{"formula": "Ga6Al3As5TeSb3", "sg": "Cm", "case": "pair in the close arrangement", "xc": "r²SCAN", "remark": "doubtful: the cells may differ in a second way, such as a distortion that only some of them made, so their differences needn't come from the stated change", "E(pair) − E(isolated defects) [eV]": 0.247}
{"formula": "AuAl", "sg": "I4/mcm", "case": "(110) surface, 12.3 Å film", "xc": "PBEsol+D3(BJ)", "work function Φ [eV]": 4.18}
{"formula": "(100)-oriented Co3NiSiGe surface", "sg": "Pmn2_1", "case": "5.5 Å slab", "xc": "r²SCAN", "remark": "doubtful", "work function Φ [eV]": 4.73}
{"formula": "A15 Ti3Pt", "case": "Ti-site As (As_Ti), 1 in every 24 substituted", "xc": "r²SCAN", "a-axis lattice constant [Å]": 5.021, "average bond length at the dopant site (14 nearest neighbors) [Å]": 2.935, "per-atom volume change ΔV/V0 [%]": -0.110}
{"formula": "(100)-oriented CaRuIrSi2 surface", "sg": "I-4m2", "case": "6.2 Å slab", "xc": "HSE12s", "remark": "doubtful: it includes the strain energy of another functional's geometry", "surface energy [J/m^2]": 2.13}
{"formula": "(0001)-oriented La2Pd6B surface", "sg": "R-3m", "case": "20.5 Å slab", "xc": "PBEsol", "work function Φ [eV]": 3.99}
{"formula": "FeCo2Ga", "sg": "Fm-3m", "case": "Pd substituting for Co, 1 in 16", "xc": "r²SCAN", "substitution energy E_sub [eV]": -0.28}
{"formula": "SrMg7Al5", "sg": "Cm", "xc": "optB86b-vdW", "electronic DOS in a window of about ±0.4 eV centered on the Fermi energy [states/eV per atom]": 0.398}
{"formula": "SnGe3Se8", "sg": "C2", "xc": "GLLB-SC", "me* [m₀]": 0.36}
{"formula": "Te2Se", "sg": "R3m", "xc": "rVV10", "calculated energy gap [eV]": 0.30}
{"formula": "SnGe11", "sg": "Pmm2", "case": "neutral Ge interstitial, 24-atom cell, Ge-rich", "xc": "PET-MAD-S 1.6 (machine-learned potential)", "formation enthalpy [eV]": 3.43}
{"formula": "ScSb3Se6", "sg": "Cm", "case": "neutral Se-on-Sb antisite defect (Se_Sb) (site 3 of 3), periodic cell with 30 atoms", "xc": "r2SCAN+D3(BJ)-ATM", "calculated maximum gap around the Fermi energy [eV]": 0.242, "calculated energy separation between the highest filled and lowest empty states [eV]": 0.000}
{"formula": "RhNiZn2", "sg": "Fm-3m", "case": "neutral Rh vacancy defect (Vac_Rh), periodic cell with 32 atoms", "xc": "r²SCAN", "electronic DOS in a window of about ±0.4 eV centered on the Fermi energy [states/eV per atom]": 0.358}
{"formula": "(11-20)-oriented Tl2MnSnCl6 surface", "sg": "R-3", "case": "11.1 Å slab", "xc": "HSE06", "remark": "not the ground state", "ionization potential (IP) [eV]": 6.54}
{"formula": "HfMnPd14", "sg": "P4/mmm", "xc": "PBEsol", "electronic DOS in a window of about ±0.4 eV centered on the Fermi energy [states/eV per atom]": 1.070, "spin polarisation near the Fermi level [%]": -0.51, "largest local magnetic moment (spin contribution) [μB]": 3.915}
{"formula": "In5GaN6", "sg": "P2", "case": "Zn substituting for In (site 2 of 3), 1 in 10", "xc": "r²SCAN", "a-axis lattice constant [Å]": 4.894, "length of lattice vector b [Å]": 4.897, "unit cell dimension c [Å]": 7.695, "average bond length at the dopant site (4 nearest neighbors) [Å]": 2.076, "per-atom volume change ΔV/V0 [%]": -1.979}
{"formula": "Ag3Zn4Al4", "sg": "P-1", "case": "neutral H interstitial, 33-atom cell", "xc": "PBEsol", "electronic DOS in a window of about ±0.4 eV centered on the Fermi energy [states/eV per atom]": 0.291}
{"formula": "Rb2VBr6", "sg": "Fm-3m", "case": "neutral Xe interstitial (Xe_i), 36-atom simulation cell, with respect to the elemental phases", "xc": "PBEsol", "formation enthalpy [eV]": 2.00}
{"formula": "La2AgZn4Ge3", "sg": "P-4m2", "case": "neutral Zn-on-La antisite defect (Zn_La), periodic cell with 30 atoms", "xc": "r²SCAN", "electronic DOS in a window of about ±0.4 eV centered on the Fermi energy [states/eV per atom]": 0.261}
{"formula": "CoPt2Si3", "sg": "P2_1/m", "xc": "r²SCAN", "enthalpy of formation [eV/atom]": -0.51}
{"formula": "Ti8SiC3", "sg": "R-3m", "case": "Ti-site Ta (Ta_Ti) (3-fold site), 1 in every 16 substituted", "xc": "r²SCAN", "electronic DOS in a window of about ±0.4 eV centered on the Fermi energy [states/eV per atom]": 0.666}
{"formula": "Ti2WMoTe8", "sg": "P-6m2", "case": "neutral Ti vacancy defect (Vac_Ti), periodic cell with 48 atoms", "xc": "r2SCAN+rVV10", "remark": "doubtful: the cell, or its vacuum, may be too small for this result", "mean radial displacement of the defect's first coordination shell (positive outward) [Å]": 0.076, "maximum host-atom displacement [Å]": 1.005}
{"formula": "Bi8Se3", "sg": "C2/m", "case": "Te substituting for Se (6-fold site), 1 in 9", "xc": "HSE06+D3(BJ)", "remark": "doubtful", "substitution energy E_sub [eV]": 0.44}
{"formula": "(001)-oriented PoSe3 surface", "sg": "Im-3m", "case": "14.7 Å slab", "xc": "SCAN+rVV10", "remark": "doubtful: it includes the strain energy of another functional's geometry", "surface energy [J/m^2]": 0.38}